Simulation summary

LAK on r2SCAN geometries run on amorphous InGaZnO4 with a low mass density of 5.24 g cm⁻³, Ga atom (bonded to 5 O; to 4 O without the defect; 2.96 Å from the defect) at interstitial H (charge -1; as a hydroxyl; nearest metals Zn at 2.7 Å, In at 2.7 Å, Ga at 3.0 Å, Ga at 3.1 Å and In at 3.2 Å) (remark: such values missed their lab check; a learned potential made the glass; metals trap two of the electrons, and in HSE06 such forms are almost never as stable as charge +1; includes a lasting rearrangement of the glass; the sign means little, as η is near 1) finished: quadrupole coupling C_Q of ⁷¹Ga = 16.1 MHz
DD-PBE0 on HSE06 geometries run on α-quartz silicon(IV) oxide in P3_221, no. 154, Pt in an interstitial position, charge -1, spin 1/2, about C1 symmetry, nucleus: O with 2 Si at 1.61 to 1.72 Å, 2.84 Å from the atom with the most spin (remark: this charge is never the stable one) finished: isotropic ¹⁷O hyperfine coupling a = -27.2 MHz, axial ¹⁷O hyperfine coupling b (A∥ = a + 2b) = -7.97 MHz, quadrupole coupling eQVzz/h of ¹⁷O = -4.41 MHz, net spin on the atom (in its Voronoi cell) = 0.048 electrons
rev-vdW-DF2//r2SCAN+rVV10 run on clean Si(001)-(2×1) apart from the reaction site, reaction SbH* → Sb* + H* (decomposition of an adsorbed fragment; the group's H moves to a surface Si atom that is two bonds from its site) bridging the two atoms of one dimer (Si and Si), 2.36 nm² surface cell (remark: r2SCAN+rVV10 missed its lab check on barriers) finished: activation barrier = 0.36 eV, reverse barrier = 0.80 eV
RPBE//rev-vdW-DF2 run on CCHCH(O)CC* fragmentation step giving CCCHO* + CHC* on an Ru(10-15) slab (remark: not checked against measurements) finished: reaction energy (each species adsorbed separately) = -1.02 eV